Within RPBE ΔSCF on r²SCAN+rVV10 geometries, a Cl atom (in Cl3Ti; bonded to Ti; one of 3 alike) of the adsorbed product of the step O-H* + TiCl4 → O-TiCl3* + HCl on (111) surface of TiN with a full oxygen overlayer where the next nitrogen layer would lie and hydrogen on every third oxygen atom (coverage 1.08 per nm²) (remark: its lab check passed, but had no case like this; an idealized termination; the product may have lower forms) is found to have a Cl 2p3/2 core-level binding energy (CLBE, Fermi-level reference, aligned to one measured peak) of 197.93 eV.

Within r²SCAN ΔSCF on r²SCAN+rVV10 geometries, a Cl atom (bonded to Ti of the surface; Cl-surface Ti 2.31 Å; one of 2 alike) of reacted GeCl4 (split into Ge (on Si) and 4 × Cl (on Ti)) on clean C54-TiSi2(001) slab (coverage 0.64 per nm²) (remark: its lab check passed, but had no case like this; the thin slab distorts; the surface is metastable, as it has a lower form; other products may be lower) is found to have a Cl 2p3/2 core-level binding energy (CLBE, Fermi-level reference, aligned to one measured peak) of 198.26 eV.

Within HSE06 ΔSCF on r²SCAN+rVV10 geometries, a Cl atom (bonded to 2 Ga of the surface) of reacted TaCl5 (split into Cl4Ta (on Ga and O) and Cl (on Ga)) on β-Ga2O3 (010) surface without adsorbates (coverage 0.73 per nm²) (remark: its lab check passed, but had no case like this; the surface is metastable, as it has a lower form; other products may be lower) is found to have an E_B(Cl 2p3/2) (adsorbate-free surface E_vac = 0, calibrated to one experimental line) of 205.53 eV.

A Cl atom (in ClH2Si; bonded to Si; accepting 2 H bonds from O) of reacted SiH2Cl2 (split into ClH2Si (on O) and Cl (with no bond to the surface)) on OH-terminated AlN(0001) with H2O replacing OH on one in four of the top Al atoms (coverage 1.00 per nm²) was studied in HSE06 ΔSCF on r²SCAN+rVV10 geometries (remark: its lab check passed, but had no case like this; the slab has an unscreened polarization field; the surface is metastable, as it has a lower form; the slab's own field lowers the top's lines by roughly 0.55 eV against the substrate's; other products may be lower), where its E_B(Cl 2p3/2) (adsorbate-free surface E_vac = 0, calibrated to one experimental line) equals 204.32 eV.

Within r²SCAN ΔSCF on r²SCAN+rVV10 geometries, a Cl atom (bonded to Ga of the surface) of reacted Si2Cl6 (split into Cl4Si2 (on Ga and N) and 2 × Cl (on Ga)) on bare, unpassivated (10-10) GaN (coverage 1.01 per nm²) (remark: its lab check passed, but had no case like this; other products may be lower) is found to have an E_B(Cl 2p3/2) (adsorbate-free surface E_vac = 0, calibrated to one experimental line) of 202.80 eV.

Within HSE06 ΔSCF on r²SCAN+rVV10 geometries, a Cl atom (in ClH2Si; bonded to Si; accepting an H bond from N) of the adsorbed product of the step N-H* + SiH2Cl2 → N-SiH2Cl* + HCl on (2×1)-reconstructed Si(100) surface with one Si–NH2 and one Si–H per dimer, all Si–NH2 on the same side of the row (coverage 0.85 per nm²) (remark: its lab check passed, but had no case like this; the product may have lower forms) is found to have an E_B(Cl 2p3/2) (adsorbate-free surface E_vac = 0, calibrated to one experimental line) of 204.21 eV.

A Cl atom (bonded to Ta of the surface) of reacted GaCl3 (split into Cl2Ga (on Ta) and Cl (on Ta)) on TaN(100) (cubic, clean, distorted) (coverage 0.65 per nm²) was studied in PBEsol ΔSCF on r²SCAN+rVV10 geometries (remark: its lab check passed, but had no case like this; the thin slab distorts; the surface is metastable, as it has a lower form; the slab is probably too thin, so it may be 0.4 eV off; other products may be lower), where its Cl 2p3/2 core-level binding energy (CLBE, Fermi-level reference, aligned to one measured peak) equals 198.38 eV.

Within PBEsol ΔSCF on r²SCAN+rVV10 geometries, a Cl atom (bonded to Al of the surface) of reacted ZrCl4 (split into Cl3Zr (on Al and O) and Cl (on Al)) on pristine surface of amorphous Al2O3 (coverage 0.90 per nm²) (remark: its lab check passed, but had no case like this; one small patch, and a learned potential made the glass; other products may be lower) is found to have an E_B(Cl 2p3/2) (adsorbate-free surface E_vac = 0, calibrated to one experimental line) of 204.26 eV.

A Cl atom (in Cl3Si; bonded to Si; one of 3 alike) of reacted SiCl4 (split into Cl3Si (on Ge) and Cl (on Si)) on bare Si0.5Ge0.5(100), with buckled dimers (p(2×2)) (coverage 0.82 per nm²) was studied in r²SCAN ΔSCF on r²SCAN+rVV10 geometries (remark: its lab check passed, but had no case like this; one random arrangement of the alloy; other products may be lower), where its E_B(Cl 2p3/2) (adsorbate-free surface E_vac = 0, calibrated to one experimental line) equals 204.74 eV.

A Cl atom (bonded to Ta; Cl-Ta 2.31 Å; one of 2 alike) of intact adsorbed TaCl5 on clean m-ZrO2(-111) (coverage 0.75 per nm²) was studied in PBEsol ΔSCF on r²SCAN+rVV10 geometries (remark: its lab check passed, but had no case like this), where its E_B(Cl 2p3/2) (adsorbate-free surface E_vac = 0, calibrated to one experimental line) equals 204.05 eV.

Within PBEsol ΔSCF on r²SCAN+rVV10 geometries, a Cl atom (in Cl3Nb; bonded to Nb, and to Si of the surface; Cl-Nb 2.54 Å, Cl-surface Si 2.28 Å) of reacted NbCl5 (split into Cl3Nb (on Ni and Si), Cl (on Si) and Cl (on Ni and Si)) on bare NiSi (010) substrate (Pnma axes, b < a, c) (coverage 0.89 per nm²) (remark: its lab check passed, but had no case like this; the thin slab distorts; the surface is metastable, as it has a lower form; other products may be lower) is found to have a Cl 2p3/2 core-level binding energy (CLBE, Fermi-level reference, aligned to one measured peak) of 198.92 eV.

Within r²SCAN ΔSCF on r²SCAN+rVV10 geometries, a Cl atom (bonded to P; one of 3 alike) of intact adsorbed PCl3 on 0.25 ML O(hcp)/Ru(0001)-(2×2) (coverage 0.99 per nm²) (remark: its lab check passed, but had no case like this; at best metastable, as a reacted form is lower) is found to have a Cl 2p3/2 core-level binding energy (CLBE, Fermi-level reference, aligned to one measured peak) of 199.06 eV.

Within PBEsol ΔSCF on r²SCAN+rVV10 geometries, a Cl atom (bonded to Al; accepting an H bond from N) of intact adsorbed AlMe2Cl on β-Si3N4(0001) with 6.0 F and 6.0 NH per nm² (coverage 0.67 per nm²) (remark: its lab check passed, but had no case like this) is found to have an E_B(Cl 2p3/2) (adsorbate-free surface E_vac = 0, calibrated to one experimental line) of 204.05 eV.

A Cl atom (bonded to W, and to Al of the surface; one of 4 alike) of intact adsorbed WCl5 on bare Al(111) (coverage 0.91 per nm²) was studied in r²SCAN ΔSCF on r²SCAN+rVV10 geometries (remark: its lab check passed, but had no case like this; may be in another magnetic state), where its Cl 2p3/2 core-level binding energy (CLBE, Fermi-level reference, aligned to one measured peak) equals 198.29 eV.

A Cl atom (in Cl3Mo; bonded to Mo) of the adsorbed product of the step MoCl4* → MoCl3* + Cl* (earlier: MoCl5 dissociates at its bond to Cl) on bare (111)-oriented iridium surface (coverage 0.98 per nm²) was studied in PBEsol ΔSCF on r²SCAN+rVV10 geometries (remark: its lab check passed, but had no case like this; the product may have lower forms; a charge-transfer final state, so the main line may lie higher), where its Cl 2p3/2 core-level binding energy (CLBE, Fermi-level reference, aligned to one measured peak) equals 197.52 eV.

A Cl atom (bonded to 3 Co of the surface; one of 2 alike) of reacted GaCl3 (split into ClGa (on Co) and 2 × Cl (on Co)) on bare Co(0001) (coverage 1.19 per nm²) was studied in RPBE ΔSCF on r²SCAN+rVV10 geometries (remark: its lab check passed, but had no case like this; other products may be lower), where its Cl 2p3/2 core-level binding energy (CLBE, Fermi-level reference, aligned to one measured peak) equals 198.71 eV.

Within HSE06 ΔSCF on r²SCAN+rVV10 geometries, a Cl atom (bonded to Mo; one of 2 alike) of intact adsorbed MoO2Cl2 on (2×1)-reconstructed Ge(100) surface with one Ge–OH and one Ge–H per dimer, all Ge–OH on the same side of the row (coverage 0.78 per nm²) (remark: its lab check passed, but had no case like this; less sure, as electrons probably drifted into a level that the hole pulls down) is found to have an E_B(Cl 2p3/2) (adsorbate-free surface E_vac = 0, calibrated to one experimental line) of 203.68 eV.

A Cl atom (bonded to Sn; accepting an H bond from O; one of 3 alike) of intact adsorbed SnCl4 on amorphous HfO2 with 6.7 OH per nm² (coverage 0.84 per nm²) was studied in r²SCAN ΔSCF on r²SCAN+rVV10 geometries (remark: its lab check passed, but had no case like this; one small patch, and a learned potential made the glass), where its E_B(Cl 2p3/2) (adsorbate-free surface E_vac = 0, calibrated to one experimental line) equals 203.17 eV.

Within HSE06 ΔSCF on r²SCAN+rVV10 geometries, a Cl atom (in CH3Cl3W; bonded to W; accepting an H bond from O; one of 3 alike) of the adsorbed product of the step O-WCl4* + AlMe3 → O-WMeCl3* + AlMe2Cl (earlier: WCl5 binds at O-H and loses Cl as HCl) on OH-terminated α-cristobalite SiO2(101) bearing 4.9 single Si–OH groups per square nanometer (coverage 0.61 per nm²) (remark: its lab check passed, but had no case like this; the product may have lower forms) is found to have an E_B(Cl 2p3/2) (adsorbate-free surface E_vac = 0, calibrated to one experimental line) of 204.50 eV.

Within PBEsol ΔSCF on r²SCAN+rVV10 geometries, a Cl atom (bonded to 3 Cu of the surface) of the adsorbed product of the step BCl3 → BCl2* + Cl* on bare (111)-oriented copper surface (coverage 1.14 per nm²) (remark: its lab check passed, but had no case like this; the product may have lower forms) is found to have a Cl 2p3/2 core-level binding energy (CLBE, Fermi-level reference, aligned to one measured peak) of 198.43 eV.

A Cl atom (bonded to C of the surface) of reacted BCl3 (split into BCl2 (on C) and Cl (on C)) on bare diamond(100), with symmetric dimers (2×1) (coverage 0.99 per nm²) was studied in PBEsol ΔSCF on r²SCAN+rVV10 geometries (remark: its lab check passed, but had no case like this; other products may be lower), where its E_B(Cl 2p3/2) (adsorbate-free surface E_vac = 0, calibrated to one experimental line) equals 205.15 eV.

A Cl atom (bonded to Si; one of 2 alike) of intact adsorbed SiCl4 on hydroxylated anatase TiO2(001) surface (4.7 terminal OH/nm²) (coverage 0.78 per nm²) was studied in HSE06 ΔSCF on r²SCAN+rVV10 geometries (remark: its lab check passed, but had no case like this; the real surface's full reconstruction is left out), where its E_B(Cl 2p3/2) (adsorbate-free surface E_vac = 0, calibrated to one experimental line) equals 205.12 eV.

Within PBEsol ΔSCF on r²SCAN+rVV10 geometries, a Cl atom (in Cl4Mo; bonded to Mo, and to 2 Ag of the surface) of the adsorbed product of the step MoCl5 → MoCl4* + Cl* on bare (111)-oriented silver surface (coverage 0.87 per nm²) (remark: its lab check passed, but had no case like this; may be in another magnetic state; the product may have lower forms) is found to have a Cl 2p3/2 core-level binding energy (CLBE, Fermi-level reference, aligned to one measured peak) of 197.33 eV.

A Cl atom (bonded to Zr, and to W of the surface; one of 3 alike) of intact adsorbed ZrCl4 on bare (110)-oriented tungsten surface (coverage 0.88 per nm²) was studied in RPBE ΔSCF on r²SCAN+rVV10 geometries (remark: its lab check passed, but had no case like this; partly dissociated, with a bond stretched by over 18%), where its Cl 2p3/2 core-level binding energy (CLBE, Fermi-level reference, aligned to one measured peak) equals 198.95 eV.